Crystal	Space group	Functional	Remark	Result
high-temperature clinopyroxene LiCrSi2O6	-	r²SCAN+U	has imaginary modes	largest imaginary phonon frequency -54 1/cm; phonon cutoff frequency 1187 1/cm; highest zone-center longitudinal optical phonon frequency 1187 1/cm
1T-VSe2	-	r²SCAN+rVV10	has imaginary modes	largest imaginary phonon frequency -21 1/cm; phonon cutoff frequency 319 1/cm
AgScMo2O8	P-3m1	r2SCAN	has imaginary modes	largest imaginary phonon frequency -41 1/cm; phonon cutoff frequency 983 1/cm; highest zone-center longitudinal optical phonon frequency 981 1/cm
PrZnGa	P63/mmc	r2SCAN	has imaginary modes	largest imaginary phonon frequency -97 1/cm; phonon cutoff frequency 211 1/cm
V6O13	Fmmm	r²SCAN+U	has imaginary modes	largest imaginary phonon frequency -592 1/cm
Ca2MgFeO6	C2/m	r²SCAN+U	has imaginary modes	largest imaginary phonon frequency -93 1/cm
LiSrBS3	Pnma	r2SCAN	has imaginary modes	largest imaginary phonon frequency -65 1/cm; phonon cutoff frequency 869 1/cm; highest zone-center longitudinal optical phonon frequency 869 1/cm
cubic Na3PSe4	I-43m	r2SCAN	has imaginary modes	largest imaginary phonon frequency -34 1/cm; phonon cutoff frequency 442 1/cm; highest zone-center longitudinal optical phonon frequency 429 1/cm
BaLa2CrN4	Cmcm	r2SCAN	has imaginary modes	largest imaginary phonon frequency -41 1/cm
BiInTaO6	P42nm	r2SCAN	has imaginary modes	largest imaginary phonon frequency -423 1/cm
Ni2NbSn	Fm-3m	r2SCAN	has imaginary modes	largest imaginary phonon frequency -56 1/cm; phonon cutoff frequency 222 1/cm
LaCuTeS	R-3m	r²SCAN+rVV10	has imaginary modes	largest imaginary phonon frequency -13 1/cm; phonon cutoff frequency 301 1/cm; highest zone-center longitudinal optical phonon frequency 289 1/cm
K2SrCr2O8	R-3m	r2SCAN	has imaginary modes	largest imaginary phonon frequency -58 1/cm; phonon cutoff frequency 1011 1/cm; highest zone-center longitudinal optical phonon frequency 1011 1/cm
Sr3Nb2O8	R-3m	r2SCAN	has imaginary modes	largest imaginary phonon frequency -104 1/cm; phonon cutoff frequency 910 1/cm; highest zone-center longitudinal optical phonon frequency 910 1/cm
SrLa2O4	Cmcm	r2SCAN	has imaginary modes	largest imaginary phonon frequency -34 1/cm; phonon cutoff frequency 529 1/cm; highest zone-center longitudinal optical phonon frequency 529 1/cm
YMgInSe3	Cmcm	r²SCAN+rVV10	has imaginary modes	largest imaginary phonon frequency -31 1/cm; phonon cutoff frequency 358 1/cm; highest zone-center longitudinal optical phonon frequency 358 1/cm
LaAg(SO4)2	P-3m1	r2SCAN	has imaginary modes	largest imaginary phonon frequency -66 1/cm; phonon cutoff frequency 1219 1/cm; highest zone-center longitudinal optical phonon frequency 1214 1/cm
CaZn(AsO4)F	C2/c	r2SCAN	has imaginary modes	largest imaginary phonon frequency -13 1/cm; phonon cutoff frequency 871 1/cm; highest zone-center longitudinal optical phonon frequency 870 1/cm
Ba3SnGe2O8	P-3m1	r2SCAN	has imaginary modes	largest imaginary phonon frequency -106 1/cm; phonon cutoff frequency 867 1/cm; highest zone-center longitudinal optical phonon frequency 867 1/cm
KFeF3	Cmmm	r²SCAN+U	has imaginary modes	largest imaginary phonon frequency -597 1/cm; phonon cutoff frequency 538 1/cm; highest zone-center longitudinal optical phonon frequency 538 1/cm
MnInF5	C2/c	r²SCAN+U	has imaginary modes	largest imaginary phonon frequency -52 1/cm; phonon cutoff frequency 629 1/cm; highest zone-center longitudinal optical phonon frequency 629 1/cm
AgV2O6	C2/c	r2SCAN	has imaginary modes	largest imaginary phonon frequency -129 1/cm; phonon cutoff frequency 989 1/cm; highest zone-center longitudinal optical phonon frequency 986 1/cm
Cs2NaAl3F12	R-3m	r2SCAN	has imaginary modes	largest imaginary phonon frequency -12 1/cm; phonon cutoff frequency 776 1/cm; highest zone-center longitudinal optical phonon frequency 776 1/cm
SnGe2F6	C2/c	r²SCAN+rVV10	has imaginary modes	largest imaginary phonon frequency -15 1/cm; phonon cutoff frequency 583 1/cm; highest zone-center longitudinal optical phonon frequency 580 1/cm
Ba4ZnTiTa2O12	I41/amd	r2SCAN	has imaginary modes	largest imaginary phonon frequency -109 1/cm; phonon cutoff frequency 805 1/cm